Computed values

At the r²SCAN-D4//ωB97X-D3(BJ) level, the gas-phase dissociative ionization e⁻ + Mg(NEt2)(OH) → Mg(OH) + NEt2⁺ (rearranged) + 2 e⁻ (remark: not checked against measurements) shows a thermochemical onset at 0 K of 7.98 eV. According to B2GP-PLYP-D3(BJ)//ωB97X-D3(BJ), the gas-phase dissociative electron attachment e⁻ + InMe(NH2)2 → InMe(NH2) + NH2⁻ (remark: not checked against measurements) has a thermochemical onset at 0 K of 2.46 eV. At the ωB97M-V//ωB97X-D3(BJ) level, the gas-phase dissociative electron attachment e⁻ + Et2O → CH3CH2OCH2⁻ + CH3 (parent molecule: diethyl ether) (remark: not checked against measurements) shows a thermochemical onset at 0 K of 3.77 eV. At the r²SCAN-D4//ωB97X-D3(BJ) level, F⁺ fragment ion production via e⁻ + IrF<sub>3</sub>Cl → IrF<sub>2</sub>Cl + F⁺ + 2e⁻ in the gas phase (remark: not checked against measurements) shows a thermochemical onset at 0 K of 21.47 eV. At the B2GP-PLYP-D3(BJ)//ωB97X-D3(BJ) level, the gas-phase dissociative electron attachment e⁻ + IrOBr3 → IrOBr2 + Br⁻ (remark: not checked against measurements) shows a thermochemical onset at 0 K of -1.30 eV. At the PBE0-D3(BJ)//ωB97X-D3(BJ) level, the electron-attachment-induced fragmentation of vapor-phase BOBr into BO⁻ and neutral Br (remark: not checked against measurements) shows a thermochemical onset at 0 K of 2.00 eV. At the PBE0-D3(BJ)//ωB97X-D3(BJ) level, the NO⁻ + OH channel of dissociative attachment to HONO in the gas phase (parent molecule: nitrous acid) (remark: not checked against measurements) shows a thermochemical onset at 0 K of 1.89 eV. According to PBE0-D3(BJ)//ωB97X-D3(BJ), the gas-phase dissociative ionization e⁻ + SbCl2(NHMe) → SbCl(NHMe) + Cl⁺ + 2 e⁻ (remark: not checked against measurements) has a thermochemical onset at 0 K of 16.46 eV. At the CCSD(T)//ωB97X-D3(BJ) level, dissociative electron attachment to gas-phase GaBr<sub>2</sub>I yielding I⁻ and GaBr<sub>2</sub> (remark: not checked against measurements) shows a thermochemical onset at 0 K of -0.10 eV. At the PBE0-D3(BJ)//ωB97X-D3(BJ) level, the gas-phase dissociative electron attachment e⁻ + Hhfac → CF3C(O)CHC(CF2)OH + F⁻ (parent molecule: hexafluoroacetylacetone (enol)) (remark: not checked against measurements) shows a thermochemical onset at 0 K of 1.37 eV. According to ωB97M-V//ωB97X-D3(BJ), the gas-phase ion-pair formation e⁻ + HfCl2(OEt) → HfCl2⁻ + OEt⁺ (rearranged) + e⁻ (remark: not checked against measurements) has a thermochemical onset at 0 K of 10.10 eV. According to r²SCAN-D4//ωB97X-D3(BJ), the gas-phase dissociative electron attachment e⁻ + CH3CO → CH2=C=O + H⁻ (parent molecule: acetyl radical) (remark: not checked against measurements) has a thermochemical onset at 0 K of 1.11 eV.